Calculated properties

We ran SevenNet-0 (machine-learned potential) on monoclinic AlMn2Sb [P2_1, no. 4] and found that its ΔHf is -0.1 eV atom⁻¹.
We ran DFT-PBEsol on rhombohedral Al3Ga2As5(11-20) surface [R3m, no. 160] (t_film = 8.1 Å) and found that its electron affinity χ is 4.0 eV.
We ran DFT-PBEsol on a neutral vacancy on the Nb sublattice in tetragonal NbSiAs [P4/nmm, no. 129] (24-atom supercell, referenced to the pure elements) and found that its formation energy is 3.9 eV.
When an isolated sheet of r-boron nitride (N = 4 layers) is calculated with DFT (LDA) (remark: doubtful), the electron affinity χ is 1.8 eV. Experiment gives BN (cubic, F-43m) an electron affinity of -0.3 eV.